First-principles data

LDA gives SrZrPd₂Sb₂ [R3m] (remark: doubtful: it includes the strain energy of another functional's geometry) a ΔEf of -0.90 eV per atom.

PBE predicts that InGa₂P₃ [Imm2] (remark: doubtful: it includes the strain energy of another functional's geometry) has a ΔEf of -0.34 eV per atom.

PBEsol predicts that Sn₂SiGeO₈ [P1] has a ΔEf of -1.85 eV per atom.

r2SCAN gives CrMoN₂ [P3̄m1] an average DOS within approximately ±0.4 eV of the Fermi level of 0.631 states/eV per atom.

r2SCAN predicts that a neutral Al interstitial in PdNiAl3 [P3m1] (30-atom cell, from the pure elements) (remark: doubtful: it includes the strain energy of another functional's geometry) has a defect formation enthalpy ΔHf of 0.47 eV.

PBE predicts that W3MoTe7Se [Pm] has an average DOS within approximately ±0.4 eV of the Fermi level of 0.308 states/eV per atom.

r2SCAN gives the point defect Vac(P) (q = 0) (next to 1 Ga and 3 In) in ordered In₀.₇₅Ga₀.₂₅P [Amm2] (relative to the pure elements, supercell of 32 atoms) a defect formation enthalpy ΔHf of 2.79 eV.

SevenNet-0+D3(BJ) (machine-learned potential) gives the point defect Vac(O) (q = 0) (site 2 of 4) in Mg₄HfTiO₈ [P222₁] (relative to the pure elements, supercell of 28 atoms) a defect formation enthalpy ΔHf of 7.11 eV.